DFT results

Formula	Space group	System	Theory	Remark	Solute-vacancy binding energy (positive if they attract) [eV]
Nb4N3	#139	vacancy-assisted Ru migration, on Nb's site, paired with a vacancy of Nb	RPBE on r2SCAN geometries	not checked against measurements	0.10
NbN	#187	vacancy-assisted Co migration, on N's site, paired with a vacancy of N	r²SCAN	not checked against measurements	1.39
ZrN	#225	vacancy-assisted Na migration, on Zr's site, paired with a vacancy of Zr	r²SCAN	not checked against measurements	-0.02
Nb2N	#162	vacancy-assisted Al migration, on Nb's site, paired with a vacancy of Nb	optB86b-vdW on r2SCAN geometries	not checked against measurements	0.10